Relaxed structures from a DFT study of a free-standing 3.95 nm thick (111) film of Rh (Fm-3m); 18 atomic layers

They can include metastable forms, forms that only their symmetry keeps from distorting, and reference structures, such as a clean host or a free molecule. Many lattices were held, and may come from another functional.

A film (18 Rh atoms), relaxed in PBEsol:
18
Lattice="2.6902 0 0 1.3451 2.3298 0 0 0 52.3" pbc="T T F"
Rh 2.69 1.553 7.698
Rh 1.345 0.777 9.827
Rh 0 0 11.988
Rh 2.69 1.553 14.17
Rh 1.345 0.777 16.349
Rh 0 0 18.526
Rh 2.69 1.553 20.703
Rh 1.345 0.777 22.882
Rh 0 0 25.061
Rh 2.69 1.553 27.239
Rh 1.345 0.777 29.418
Rh 0 0 31.597
Rh 2.69 1.553 33.774
Rh 1.345 0.777 35.951
Rh 0 0 38.13
Rh 2.69 1.553 40.312
Rh 1.345 0.777 42.473
Rh 0 0 44.602

A film (18 Rh atoms), relaxed in r2SCAN:
18
Lattice="2.6902 0 0 1.3451 2.3298 0 0 0 52.3" pbc="T T F"
Rh 2.69 1.553 7.531
Rh 1.345 0.777 9.683
Rh 0 0 11.862
Rh 2.69 1.553 14.07
Rh 1.345 0.777 16.265
Rh 0 0 18.462
Rh 2.69 1.553 20.658
Rh 1.345 0.777 22.855
Rh 0 0 25.052
Rh 2.69 1.553 27.248
Rh 1.345 0.777 29.445
Rh 0 0 31.642
Rh 2.69 1.553 33.838
Rh 1.345 0.777 36.035
Rh 0 0 38.23
Rh 2.69 1.553 40.438
Rh 1.345 0.777 42.617
Rh 0 0 44.769

A film (18 Rh atoms, net moment 1.3 μB), relaxed in r2SCAN:
18
Lattice="2.6902 0 0 1.3451 2.3298 0 0 0 52.3" pbc="T T F"
Rh 2.69 1.553 7.526
Rh 1.345 0.777 9.683
Rh 0 0 11.864
Rh 2.69 1.553 14.069
Rh 1.345 0.777 16.265
Rh 0 0 18.463
Rh 2.69 1.553 20.658
Rh 1.345 0.777 22.856
Rh 0 0 25.053
Rh 2.69 1.553 27.247
Rh 1.345 0.777 29.444
Rh 0 0 31.642
Rh 2.69 1.553 33.837
Rh 1.345 0.777 36.035
Rh 0 0 38.231
Rh 2.69 1.553 40.436
Rh 1.345 0.777 42.617
Rh 0 0 44.774
